Calculated properties

Formula & Space group & System & Theory & Remark & Result \\
\hline
amorphous Si3N4 with 4.3 NH2 and 4.3 NH per nm² & - & etch step (*N)2(*NH)Si(OH) + H2O(g) + H2O(g) → (*N)2Si(OH)2···*NH2 + H2O(g) (H2O adding across the Si-N back bond (to *NH), with a second H2O as the proton's relay), at the Si that starts bonded to O at 1.64, N at 1.71, N at 1.79 and N at 1.86 Å, 1.16 nm² cell & RPBE//r2SCAN+rVV10 & r2SCAN+rVV10 missed its lab check on barriers; a lower path may exist; its edge-sharing tetrahedra may be unusually reactive; one patch of a glass that a learned potential made; one site of one small amorphous model; other bonds change too; the surface is metastable, as it has a lower form & activation barrier (from the adsorbed state) 1.86 eV; transition-state energy (relative to the separated reactants) 1.33 eV; reverse barrier (from the adsorbed products) 3.64 eV \\
dissociation of adsorbed SiHCl₃ into adsorbed SiHCl₂ and adsorbed Cl on the Si-terminated (011) surface of PtSi (b < a < c setting) precovered with 5.1 F per nm² & - & slab area 1.58 × 10⁻¹⁴ cm² per cell & rev-vdW-DF2 & this method missed its lab check on clean surfaces' barriers; the surface itself rearranges; the layer rearranges into a higher form than its reference, and a lower one may exist & reverse activation barrier from the separately adsorbed products 1.57 eV \\
aqueous HO₂⁻ oxidizing the Si-Si bond of the SiGe model cluster Si(OH)₃-Si(SiH₃)₂GeH₃ & - & multistep oxidation in 1 M etchant with 3 extra explicit solvent waters & ωB97M-V/C-PCM//B3LYP-D4 & this method missed its lab check & Gibbs energy of the reactant complex relative to the separated reactants (25 °C) -16.2 kJ/mol; Gibbs energy of the first transition state relative to the separated reactants (Si-O forms, 25 °C) 15.2 kJ/mol; Gibbs energy of the intermediate relative to the separated reactants (adduct, 25 °C) -9.9 kJ/mol; Gibbs energy of the second transition state relative to the separated reactants (Si-O forms, Si-Si breaks, O-O breaks and 2 H transfers, 25 °C) 19.9 kJ/mol; Gibbs energy of the product complex relative to the separated reactants (25 °C) -528.9 kJ/mol \\
Ir(hfac)(CO)2 adsorbed on Ir(111) precovered with 5.6 CO per nm² & - & 1.61 nm² cell, hfac: hexafluoroacetylacetonate & rev-vdW-DF2 & - & net Bader charge on the adsorbate -0.59 e; work function change on adsorption -0.05 eV; highest harmonic wavenumber of the adsorbate 2970 cm-1 \\
amorphous ternary oxide containing gallium and zinc in a mole ratio of 5 to 1 & - & 12 O atoms (those within 4 Å of the defect) at an O vacancy (charge +2; the missing O was bonded to 3 Ga; nearest metals Ga at 1.9 Å, Ga at 2.2 Å, Ga at 2.3 Å, Ga at 3.0 Å and Ga at 3.5 Å) & r2SCAN & not checked against measurements; a learned potential made the glass; without the cell's charged background, about 0.2 eV higher per unit of positive charge & mean initial-state O 1s binding-energy shift (relative to the same atoms without the defect) 0.20 eV \\
an extra P atom in amorphous Zr41Si11N48 & - & relaxed from the largest voids, mean over sites & PBEsol on r2SCAN geometries & the same calculation in r2SCAN missed its lab check; a learned potential made the glass; single hops understate the barrier to diffusion & barrier of the easiest single hop 0.90 eV; solution energy at the easiest hop's saddle (against bulk P) 0.47 eV \\
amorphous 3:1:2 indium-gallium-zinc oxide & - & O atom (of a hydroxyl; neighbours In at 2.08 Å (which has 6 O), In at 2.13 Å (6 O), Zn at 2.15 Å (5 O); H at 1.005 Å; 1.01 Å from the defect) at interstitial H (charge +1; as a hydroxyl; nearest metals In at 2.5 Å, Ga at 2.5 Å, In at 2.6 Å, In at 2.7 Å and Zn at 2.8 Å), smeared by 1 eV, energy axis anchored to the peak position measured for ZnO & r2SCAN with half a core hole & not checked against measurements; a learned potential made the glass & peak cross-section of the O K-edge absorption (1st of 3 peaks) 0.65 Mb; peak cross-section of the O K-edge absorption (2nd of 3 peaks) 1.42 Mb; peak cross-section of the O K-edge absorption (3rd of 3 peaks) 1.38 Mb \\
antiparallel bilayer of CdI2-type ZnCl2 on PtS2 midway between AbC AcB and AbC BaC stacking & - & stacking notation starts at the bottom, capitals mark anions, common in-plane lattice imposed on the layers & r2SCAN+rVV10 & not checked against measurements & energy relative to AbC AcB stacking 11.88 meV per unit cell; interlayer spacing between the facing atomic planes 3.204 Å; electrostatic potential step (vacuum above minus below) 130.7 mV \\
Cl substituting for Ni at the coincidence interface of NiAl(110) with N-terminated wurtzite AlN(000-1) & - & one solute atom per 0.93 nm², matched at 8:11 surface cells, rotated by 12.4°, AlN strained by 3.7% and -2.7% & PBEsol & the same calculation in r2SCAN missed its lab check; an idealized interface, with no sites tried inside the AlN; a lower, rearranged form isn't counted; the conductor would break within itself first & Rice-Wang change in the work of separation per solute atom (negative if embrittling) (solute on the NiAl fracture surface) -1.78 eV \\
In substituting for P near the pseudomorphic In₀.₅Ga₀.₅As/InP(001) interface & - & 5.2 Å into the InP from interface 1, at a site bonded to 4 In, Fermi level at the VBM of In0.5Ga0.5As, against tetragonal In and black P & r2SCAN & one site in one model; not converged with the cell's size; not checked against measurements & formation energy (charge +2) 3.16 eV \\
c-boron arsenide & - & interstitial C diffusion, path: the lowest for long-range travel, charge 0 & r2SCAN & a change of spin could lower the barrier; not checked against measurements & migration barrier at a hydrostatic volume change of -1.5% 1.060 eV; migration barrier at a hydrostatic volume change of +1.5% 1.049 eV; migration barrier at -2% biaxial strain in the (001) plane in the most favourable orientation 1.371 eV; migration barrier at +2% biaxial strain in the (001) plane in the most favourable orientation 1.175 eV; migration barrier at -1% strain under uniaxial stress along [110] in the most favourable orientation 1.163 eV; migration barrier at +1% strain under uniaxial stress along [110] in the most favourable orientation 1.018 eV \\
Re diffusion along the coincidence interface of Rh(111) with Ti-terminated TiN(111) & - & matched at 16:13 surface cells, rotated by 13.9°, TiN strained by -0.4% and -0.4% & RPBE & the same calculation in r2SCAN missed its lab check; an idealized interface; metastable, as the host can rebuild around the defect; not relaxed in its magnetic state & energy of the pair of substitutional Re and a vacancy on Rh sites above the most stable state of Re there 1.31 eV \\
cubic indium phosphide & F4̄3m & substitutional Ga on the P site (Ga(P)), charge +3, spin 1/2, about Cs symmetry, nucleus: In with 3 P at 2.51 to 2.56 Å and 1 Ga at 2.78 Å, 2.78 Å from the atom with the most spin, mean of 2 alike & HSE06 & this charge is never the stable one; the isotropic part lacks core polarization & isotropic ¹¹⁵In hyperfine coupling a 258 MHz; axial ¹¹⁵In hyperfine coupling b (A∥ = a + 2b) 66.8 MHz \\
amorphous 1:2:1 indium-gallium-zinc oxide & - & Ga atom (bonded to 4 O; 2.98 Å from the defect) at interstitial H (charge -1; as H on metal; nearest metals Zn at 1.6 Å, Ga at 1.9 Å, Ga at 3.0 Å, Ga at 3.1 Å and Ga at 3.2 Å) & r2SCAN & such values missed their lab check; a learned potential made the glass; usually not the lowest form at this charge & quadrupole coupling C_Q of ⁷¹Ga 18.0 MHz; field-gradient asymmetry η 0.35 \\
transition state for conversion of NiCl₂ and HI into NiClI and HCl by homogeneous vapor-phase protonolysis & - & on the triplet surface & ωB97X-D3(BJ) & - & H-Cl distance (forming bond) 1.64 Å; H-Cl Mayer bond order (forming bond) 0.37 \\
cleavage of the Sn–O bond of the tin silicate cluster model Sn(OH)₃-OSi(OH)₃ by HF₂⁻ in water & - & with 3 extra explicit water molecules and 1 M etchant, route where the new group first attaches to the metal & ωB97M-V/SMD//B3LYP-D4 & this method missed its lab check; the metal has fewer neighbors than in many solids, so may react far more easily than its film; the metal may hold too few waters; ωB97M-V's barriers on metals are below measured ones; forms with a further bridge, which can be much lower, were left out & Gibbs energy barrier at 25 °C (largest rise from the reactants or any minimum reached first) 46.0 kJ/mol; log10 of the Eyring rate per bond in s⁻¹ (25 °C, 1 mol/L of etchant) 4.7 \\
hydroxylated anatase TiO₂(001) (4.7 terminal OH nm⁻²) & - & reaction O-H* + O-TiBr3* → (O)2TiBr2* + HBr (later ligand exchange; following O-H* + TiBr4 → O-TiBr3* + HBr; the grafted Ti is bonded to one O and one OH of the surface), slab model with a 1.28 nm² lateral cell & transition-state theory on HSE06-D3(BJ)//r2SCAN+rVV10 & r2SCAN+rVV10 missed its lab check on barriers & log10 of the rate constant of crossing the barrier in s⁻¹ (100 °C) 7.0; log10 of the rate constant of crossing the barrier in s⁻¹ (200 °C) 8.2; log10 of the rate constant of crossing the barrier in s⁻¹ (300 °C) 8.9; log10 of the rate constant of crossing the barrier in s⁻¹ (400 °C) 9.4 \\
reaction AlI* + H* → Al* + HI* on Al/Cu-terminated θ-CuAl2(101) & - & - & optB88-vdW//rev-vdW-DF2 & the same calculation in rev-vdW-DF2 missed its lab check; only an estimate, as no saddle converged & activation barrier from the separately adsorbed reactants 1.83 eV \\
substrate-free ZrO₂ film 6 cation layers thick, cut parallel to the (001) plane of the monoclinic P21/c crystal & - & 2×1 lateral cell (54 Å²), no adsorbates, 1 substitutional Al at Zr sites and 1 H_i, dopants in cation layer 1 from the surface & LDA on r2SCAN+rVV10 geometries & not checked against measurements; includes a lasting rearrangement of the host & solution energy (taking up corundum and H2O and giving off monoclinic ZrO2) -0.817 eV per Al; change on doping in the vacuum-level step (face near the dopants minus far face) -0.60 eV \\
amorphous ternary oxide containing indium and zinc in a mole ratio of 1 to 1 & - & Zn atom (bonded to 4 O; 3.18 Å from the defect) at an O vacancy (charge +2; the missing O was bonded to 4 In; nearest metals In at 2.2 Å, In at 2.3 Å, In at 2.4 Å, In at 2.8 Å and Zn at 3.2 Å) & r2SCAN & such values missed their lab check; a learned potential made the glass & quadrupole coupling C_Q of ⁶⁷Zn 33.7 MHz; field-gradient asymmetry η 0.29 \\
Si_i in amorphous Ta₃₉Al₁₄N₄₇ & - & inserted into the largest voids, then relaxed, average over sites & r2SCAN & a learned potential made the glass & Bader charge of Si (at the easiest hop's saddle) 0.54 e; Bader volume of Si (at the easiest hop's saddle) 12.8 Å³; magnetic moment of Si (at the easiest hop's saddle) 0 μB; distance from Si to its nearest atom (at the easiest hop's saddle) 1.95 Å \\
hydroxylated bixbyite Y₂O₃(111), with 3.1 bridging OH per nm², after replacing 0.5 OH per nm² by Br & - & periodic surface cell, 1.94 nm² in area & rev-vdW-DF2//r2SCAN+rVV10 & - & shift of the vacuum level from the unmodified surface (against the potential deep in the slab) 0.38 eV \\
SiO₂(101) (α-cristobalite, 4.9 single silanols/nm²) & - & band of the rock of CH3 bonded to Ga (mixed with the motion of the slab's own bonds; 4 modes per cell) at the reacting site after the step O-SiMe3* + GaMe3 → O-GaMe2* + SiMe4 (earlier: SiMe3(NMe2) binds at O-H and loses NMe2 as HNMe2), computational cell 1.6 nm² in area & r2SCAN+rVV10 & the product may have lower forms; less sure, as it couples to atoms that were held & share of the named motion in the band 64 % \\
CH₂OH* fragmentation step giving CH₂* + OH* on a RuAl(110) slab with an Al/Ru mixed termination & - & - & harmonic transition-state theory on RPBE//rev-vdW-DF2 & - & log10 of the forward rate constant in s⁻¹ (200 °C) 11.6; log10 of the forward rate constant in s⁻¹ (300 °C) 11.9; log10 of the forward rate constant in s⁻¹ (400 °C) 12.1; log10 of the backward rate constant in s⁻¹ (300 °C, per site at unit coverages) 2.4 \\